compound; symmetry; theory; mean atomic volume [Å³/atom]
VCu₂AgSe₄; P4̄2m; r2SCAN+SOC; 23.9